First-principles data

SiOCH model surface of methylated a-SiO2 (2.8 Si-CH3/nm², 1.4 OH/nm²), reaction Co(CO)3(NO) → Co(CO)2(NO)* + CO, 10 Pa gas pressure, 1.45 nm² cell; transition-state theory on rev-vdW-DF2//r²SCAN+rVV10 (remark: not checked against measurements; one patch of a glass that a learned potential made; the slab may have a lower form); E_a,des of the gaseous product at 250 °C (Arrhenius): 0.29 eV; log10 k in s⁻¹ for the product desorption step at 250 °C: 11.9
amorphous Si3N4 surface with 4.3 NH2 nm⁻² and 4.3 NH nm⁻², reaction N-H* + SiH3Cl → N-SiH3* + HCl, 10 Pa gas pressure, 1.16 nm² cell; transition-state theory on rev-vdW-DF2//r²SCAN+rVV10 (remark: not checked against measurements; its edge-sharing tetrahedra may be unusually reactive; one patch of a glass that a learned potential made; the adsorbed by-product has given its proton to another atom; the slab has a lower form); E_a,des of the gaseous product at 250 °C (Arrhenius): 0.92 eV; log10 k in s⁻¹ for the product desorption step at 250 °C: 7.5
OH-terminated amorphous Al2O3 (7.2 OH nm⁻²), reaction O-H* + Hf(OiPr)4 → O-Hf(OiPr)3* + iPrOH (Hf(OiPr)4 = tetraisopropoxohafnium), 10 Pa gas pressure, 2.22 nm² cell; transition-state theory on rev-vdW-DF2//r²SCAN+rVV10 (remark: not checked against measurements; an upper limit; one patch of a glass that a learned potential made; the slab has a lower form); E_a,des of the gaseous product at 250 °C (Arrhenius): 0.55 eV; log10 k in s⁻¹ for the product desorption step at 250 °C: 12.7
OH-terminated amorphous HfO2 (6.7 OH nm⁻²), reaction [C6H5S]* + HfCl4 → Cl* + [C6H5S]HfCl3 at a full inhibitor layer of benzenethiol (bound by PhSH + OH* → C6H5S* + H2O; 4.2 per nm²), less one molecule per cell,, 10 Pa gas pressure, 1.19 nm² cell; transition-state theory on optB88-vdW//r²SCAN+rVV10 (remark: not checked against measurements; in the adsorbed product the ligand only bridges to the surface; one patch of a glass that a learned potential made; with estimated vibrations); E_a,des of the gaseous product at 250 °C (Arrhenius): 1.10 eV; log10 k in s⁻¹ for the product desorption step at 250 °C: 9.4
model of the native oxide film on cobalt, wurtzite CoO(0001) with bridging OH at a surface density of 5.7 nm⁻², reaction Ru(tmm)(CO)3 → C7H5O3Ru* + H* (by C-H scission, and then H2O leaves to the gas, taking the surface's OH with it; Ru(tmm)(CO)3 = tricarbonyl(trimethylenemethane)ruthenium), 10 Pa gas pressure, 1.40 nm² cell; transition-state theory on r²SCAN+rVV10 (remark: not checked against measurements; with estimated vibrations); E_a,des of the gaseous product at 250 °C (Arrhenius): 1.30 eV; log10 of the frequency factor for desorption of the gaseous product in s⁻¹ at 250 °C: 16.8; log10 k in s⁻¹ for the product desorption step at 250 °C: 4.3
bare TiN(100), reaction [CH3O]* + Ru(PhEt)(Et-chd) → [CH3O]Ru(PhEt)* + Et-chd (Ru(PhEt)(Et-chd) = (1-ethyl-1,4-cyclohexadiene)(ethylbenzene)ruthenium) at a full inhibitor layer of trimethoxy(propyl)silane (bound by Si(nPr)(OMe)3 → SiC5H13O2* + CH3O*; 1.7 per nm²), 1.78 nm² cell, gas at 10 Pa; transition-state theory on optB88-vdW//r²SCAN+rVV10 (remark: not checked against measurements; a spectator ligand has slipped on or left its metal; the separated products may be too high; with estimated vibrations); E_a,des of the gaseous product at 250 °C (Arrhenius): 0.96 eV; log10 k in s⁻¹ for the product desorption step at 250 °C: 5.2
OH-terminated amorphous TiO2 (4.1 OH nm⁻²), reaction O-H* + RuCpEt(CO)2 → O-Ru(C5H5)(CO)2* + C2H6 (RuCpEt(CO)2 = dicarbonyl(cyclopentadienyl)(ethyl)ruthenium), 10 Pa gas pressure, 1.46 nm² cell; transition-state theory on rev-vdW-DF2//r²SCAN+rVV10 (remark: not checked against measurements; one patch of a glass that a learned potential made); E_a,des of the gaseous product at 250 °C (Arrhenius): 0.16 eV; log10 k in s⁻¹ for the product desorption step at 250 °C: 12.8